DFT (PBEsol) predicts that a (110)-oriented ReRuAl surface (P4mm) has a WF of 4.97 eV.